Computed values

Q: What does transition-state theory on rev-vdW-DF2//r²SCAN+rVV10 give for the reaction C6H15OSi* + H* → C6H16OSi at a full inhibitor layer of butyl(dimethylamino)dimethylsilane (bound by SiMe2(nBu)(NMe2) + H* → SiC6H15* + C2H7N; 2.5 per nm²) on a-HfO₂ slab with 6.7 surface OH per nm² (1.19 nm² supercell) (remark: r2SCAN+rVV10 missed its lab check on layers' densities and losses; one patch of a glass that a learned potential made; other bonds change too)?
A: The Arrhenius activation energy of desorption of the gaseous product (250 °C) is 1.10 eV and the log10 of the rate constant of desorption of the gaseous product in s⁻¹ (250 °C) is 9.7.

Task: estimate the ωB97M-V//r²SCAN+rVV10 result for the reaction Mn* + TMEDA(g) → Mn(TMEDA)* (TMEDA = tetramethylethylenediamine) at a top Mn atom (originally bonded to 5 Cl) on MnCl2(10-14) (1.58 nm² cell) (remark: not checked against measurements).
Answer: reaction energy of the ligand's uptake -1.81 eV

Task: estimate the ωB97M-V//ωB97X-D3(BJ) result for gaseous YBr2⁻ (anion of: yttrium dibromide).
Answer: ground-state spin multiplicity 1

Task: estimate the HSE06-D3//r²SCAN+rVV10 result for HNCO on the (101) face of low-cristobalite SiO₂ bearing 4.9 single silanol groups per nm² (not dissociated, surface concentration 0.61E14 cm-2) (remark: the same calculation in r2SCAN+rVV10 missed its lab check; at best metastable, as a reacted form is lower in r2SCAN+rVV10).
Answer: adsorption energy (negative if bound) -0.59 eV

Q: What does optB88-vdW//rev-vdW-DF2 give for SiHF₂ on Si-terminated NiSi₂(111) (remark: the same calculation in rev-vdW-DF2 missed its lab check)?
A: The formation energy (against HF(g), SiH4(g) and H2(g)) is -3.19 eV.

Task: estimate the ωB97M-V//ωB97X-D3(BJ) result for gaseous MoBr2(CO)3 (name: dibromotricarbonylmolybdenum) (remark: not checked against measurements; spin-contaminated).
Answer: anion vertical detachment energy 3.85 eV

Q: What does transition-state theory on rev-vdW-DF2 give for a N adatom on bare ZrN(100) (remark: the same calculation in r2SCAN+rVV10 missed its lab check on barriers; the program warned about an electronic state; the prefactor is assumed, and may be tenfold off)?
A: The rate per path of hopping in the easiest direction (25 °C) is 100000 s⁻¹, the rate per path of hopping in the easiest direction (100 °C) is 4.8e+06 s⁻¹, the rate per path of hopping in the easiest direction (250 °C) is 4e+08 s⁻¹ and the rate per path of hopping in the easiest direction (400 °C) is 5e+09 s⁻¹.

Q: What does HSE06 give for H migration by the interstitial mechanism in wurtzite ZnO (P63mc) (path: the lowest for long-range travel, charge +1) (remark: not checked against measurements)?
A: The migration barrier is 0.79 eV.

Q: What does r²SCAN ΔSCF give for an O atom (of a hydroxyl; neighbours Ga at 1.85 Å (which has 4 O), Zn at 2.04 Å (3 O); H at 0.984 Å; 0.98 Å from the defect) at interstitial H (charge -1; as a hydroxyl; nearest metals Ga at 2.3 Å, Zn at 2.6 Å, Ga at 2.7 Å, Ga at 3.0 Å and In at 3.6 Å) in amorphous InGaZnO4 of low density (5.24 g/cm³) (remark: a learned potential made the glass; metals trap two of the electrons, and in HSE06 such forms are almost never as stable as charge +1; without the cell's charged background, about 0.2 eV higher per unit of positive charge)?
A: The core-level O 1s binding-energy shift (relative to its element's mean in the defect-free film) is 1.52 eV.

Q: What does scalar-relativistic CCSD(T) give for the sulfur–silver neutral-atom pair in isolation (lowest-energy state found, with respect to the isolated atoms) (remark: not checked against measurements)?
A: The interaction energy (0.6 Å apart) is 794.5 eV, the interaction energy (0.7 Å apart) is 484.0 eV, the interaction energy (0.8 Å apart) is 290.4 eV, the interaction energy (0.9 Å apart) is 173.8 eV, the interaction energy (1 Å apart) is 106.1 eV and the interaction energy (1.1 Å apart) is 66.20 eV.

Q: What does r²SCAN give for an O atom (bonded to 3 Ga; 2.79 Å from the defect) at interstitial H (charge +1; as a hydroxyl; nearest metals Ga at 2.3 Å, Ga at 2.6 Å, Ga at 2.7 Å, Ga at 2.8 Å and Ga at 2.9 Å) in amorphous Ga₂O₃ (remark: not checked against measurements; a learned potential made the glass; includes a lasting rearrangement of the glass; without the cell's charged background, about 0.2 eV higher per unit of positive charge; with the core hole its sign may differ)?
A: The initial-state O 1s binding-energy shift (relative to its element's mean in the defect-free film) is 0.18 eV and the initial-state O 1s binding-energy shift (relative to the same atom without the defect) is 0.10 eV.

Task: estimate the r²SCAN-D4//ωB97X-D3(BJ) result for dissociative ionization of gaseous H₃PO₃ by electron impact to give rearranged HOPHO₂⁺, neutral H and 2 outgoing electrons (parent molecule: phosphonic acid) (remark: not checked against measurements).
Answer: thermochemical threshold energy at 0 K 11.87 eV

Task: estimate the transition-state theory on HSE06-D3(BJ)//r²SCAN+rVV10 result for the etch step H2O2(g) → H2O (near the surface, with no covalent bond to it) + O (on a further Si and its neighbour Si), with the surface's Si-Si parted (the first reaction of H2O2 near the Si-Si dimer bond of (*Si)2(*SiH)SiH; biaxially strained by +2%) on Si(100)-(2×1), with one H on each dimer atom (1.23 nm² cell) (remark: r2SCAN+rVV10 missed its lab check on barriers; another bond may react more easily).
Answer: log10 of the rate of crossing the barrier in s⁻¹ (from the gas at 1 Torr, per free site, 25 °C) -13.4, log10 of the rate of crossing the barrier in s⁻¹ (from the gas at 1 Torr, per free site, 250 °C) -6.6, log10 of the rate of crossing the barrier in s⁻¹ (from the gas at 1 Torr, per free site, 600 °C) -2.9, log10 of the rate constant of crossing the barrier in s⁻¹ (from the adsorbed state, 25 °C) -7.7, log10 of the rate constant of crossing the barrier in s⁻¹ (from the adsorbed state, 250 °C) 0.5 and log10 of the rate constant of crossing the barrier in s⁻¹ (from the adsorbed state, 600 °C) 5.0

Task: estimate the HSE06 on r²SCAN geometries result for a Zn atom (bonded to 4 O; 3.59 Å from the defect) at an O vacancy holding one H (charge -1; as H on metal; the missing O was bonded to 1 In, 1 Ga and 2 Zn; nearest metals Ga at 1.5 Å, Zn at 1.9 Å, Zn at 2.6 Å, In at 2.7 Å and Ga at 3.6 Å) in a-In–Ga–Zn–O with cation ratio In:Ga:Zn = 1:3:2 (remark: such values missed their lab check; a learned potential made the glass; it may ionize in a larger cell; metals trap two of the electrons, and in HSE06 such forms are almost never as stable as charge +1).
Answer: quadrupole coupling C_Q of ⁶⁷Zn 23.1 MHz

Task: estimate the GGA-PBEsol result for the band of the bend of SiH bonded to two C and Si (the lower in wavenumber of 2 such; one mode per cell) at the reacting site after the step C2H2(g) → C2H2* (at the two atoms of one dimer (bare Si and bare Si)) on otherwise H-covered 3C-SiC(001)-2×1 (cell area 1.5 nm²) (remark: not checked against measurements; the product may have lower forms; less sure, as it couples to atoms that were held).
Answer: infrared intensity (per cell, field normal to the surface) 0.1 km/mol

Task: estimate the optB88-vdW//rev-vdW-DF2 result for splitting of CH₂C(C)CH₂* into CH₂CCH₂* and C* on Al-terminated θ-CuAl₂(001) (remark: not checked against measurements; the surface itself rearranges).
Answer: reaction energy (each species adsorbed separately) 0.58 eV